At the r2SCAN (VASP) level, lithium interstitial at an intrinsic-type stacking fault with (111) fault plane in aluminium antimonide (AlSb) [F-43m] (charge +1, relative to its lowest site in the bulk on the polar fault's lower-energy side) (remark: not checked against measurements; uncertain by about 0.005 eV from the potential step across the fault) shows an E_site (1.7 Å from the fault midplane toward the cation face, neighbors: 3 Al + 3 Sb) of -0.012 eV, a relative energy of the site coordinated by 4 Sb, 4.9 Å from the fault centre towards the anion-terminated face of -0.007 eV, a site energy E_site for a position adjacent to 4 Al and offset 4.9 Å from the middle of the fault toward the cation-polar face of 0.044 eV, a site energy E_site for a position adjacent to 4 Al and 6 Sb, offset 5.8 Å from the middle of the fault toward the anion-polar face of 0.056 eV and a site energy E_site for a position adjacent to 4 Al and offset 12.1 Å from the middle of the fault toward the cation-polar face of 0.057 eV.
According to HSE06 on r2SCAN geometries (VASP), interstitial chromium at a coherent (111) twin boundary in germanium (Ge) [Fd-3m] (charge +1, relative to its lowest site in the bulk) (remark: not checked against measurements) has a segregation energy at a site with 6 germanium neighbours, 0.0 Å from the fault centre of -0.111 eV.
According to PBEsol, the solute Ge on the (110) surface of Mo [Im-3m] (unreconstructed, with the step along [1-11], on the vicinal (5 4 -1) surface with terraces 11.5 Å wide, one Ge per 8.1 Å of step, relative to Ge in place of a top-layer Mo atom in the terrace's middle) (remark: not checked against measurements) has an E_site (solute replacing Mo at the step edge) of -0.31 eV, a site energy of the solute embedded in the lower terrace in place of a top-layer molybdenum atom at the step foot of 1.01 eV, a site energy as a step-attached adatom (extra Mo atom referenced to the bulk) of -0.05 eV and a relative energy of the adatom-on-terrace configuration (additional Mo atom taken at the bulk energy per atom) of 0.69 eV.
At the HSE06 on r2SCAN geometries (VASP) level, Na interstitial at the (0001) I2 stacking fault in cadmium(II) selenide (CdSe) [P6_3mc] (charge +1, relative to its lowest site in the bulk on the polar fault's lower-energy side) (remark: not checked against measurements; uncertain by about 0.01 eV from the potential step across the fault) shows a site energy E_site for a position adjacent to 4 Cd and 6 Se, offset 2.2 Å from the middle of the fault toward the anion-polar face of 0.274 eV and a site energy E_site for a position adjacent to 6 Se and 3 Cd, offset 5.5 Å from the middle of the fault toward the anion-polar face of -0.001 eV.
At the r2SCAN+rVV10 on rescaled PBEsol geometries level, the Sb impurity on the (100) surface of copper (Cu) [Fm-3m] (unreconstructed, with the step along [011], on the vicinal (9 -1 1) surface with terraces 11.4 Å wide, one Sb per 7.6 Å of step, relative to Sb in place of a top-layer Cu atom in the terrace's middle) (remark: not checked against measurements) shows an E_site (solute replacing Cu at the step edge) of -0.24 eV, a site energy of the solute embedded in the lower terrace in place of a top-layer copper atom at the step foot of 0.65 eV, a site energy as a step-attached adatom (extra Cu atom referenced to the bulk) of -0.05 eV and a relative energy of the adatom-on-terrace configuration (additional Cu atom taken at the bulk energy per atom) of 0.25 eV.
According to r2SCAN (VASP), Mg substituting for Ag at the (111) coherent twin boundary in metallic silver (Ag) [Fm-3m] (relative to its site in the bulk) (remark: not checked against measurements) has a site energy ΔE in a hexagonal (ABA) stacking environment, 0.0 Å from the central plane of the planar defect of -0.012 eV, a site energy ΔE in a cubic (ABC) stacking environment, 2.4 Å from the central plane of the planar defect of -0.002 eV and a site energy ΔE in a cubic (ABC) stacking environment, 4.8 Å from the central plane of the planar defect of -0.001 eV.
According to r2SCAN (VASP), N substituting for As at the (111) coherent twin boundary in boron monoarsenide (BAs) [F-43m] (a rotation twin, charge 0, relative to its site in the bulk) (remark: not checked against measurements) has a site energy at 1.1 Å from the fault center toward the cation face (hexagonal stacking) of 0.099 eV, a site energy at 1.7 Å from the fault center toward the anion face (cubic stacking) of 0.011 eV, a segregation energy in a cubic-stacked layer 3.8 Å from the fault centre towards the cation face of 0.025 eV, a site energy at 4.5 Å from the fault center toward the anion face (cubic stacking) of 0.003 eV and a segregation energy in a cubic-stacked layer 6.6 Å from the fault centre towards the cation face of 0.004 eV.
According to r2SCAN (VASP), S on C's site at the quadruple Shockley stacking fault (4,4) on (0001) in SiC [P63mc] (4H polytype, Zhdanov numbers counted towards the Si face, charge 0, relative to its hexagonal site in the bulk) (remark: not checked against measurements; the charge may not stay on the guest; a lower structure may be missing) has a site energy at 0.9 Å from the fault center toward the cation face (hexagonal stacking) of -0.367 eV, a site energy at 1.6 Å from the fault center toward the anion face (cubic stacking) of -0.347 eV, a segregation energy in a cubic-stacked layer 3.5 Å from the fault centre towards the cation face of -0.605 eV, a site energy at 4.1 Å from the fault center toward the anion face (cubic stacking) of -0.605 eV and a segregation energy in a cubic-stacked layer 13.5 Å from the fault centre towards the cation face of 0.097 eV.
At the HSE06 on r2SCAN geometries (VASP) level, interstitial H at the intrinsic stacking fault on (111) in C [Fd-3m] (charge +1, relative to its lowest site in the bulk) (remark: not checked against measurements; a relaxation didn't converge) shows a segregation energy at a site with 2 carbon neighbours, 1.0 Å from the fault centre of -0.187 eV.